[DFT (r2SCAN)] hexagonal Sc2AlN (space group P63/mmc), Zn dopant on an Al site (ZnAl), 1 in every 8 substituted: density of states within about 0.4 eV of the Fermi level = 0.530 states/eV per atom